Computed values

| formula | space group | method | modulus of elasticity in shear [GPa] | Young's modulus E [GPa] | Poisson coefficient | volumetric mass density [g/cm3] | K [GPa] | A^U |
|---|---|---|---|---|---|---|---|---|
| BaAgScSe3 | P21/m | r2SCAN+rVV10 | 25.3 | 64.9 | 0.28 | 5.71 | 48.0 | 1.4 |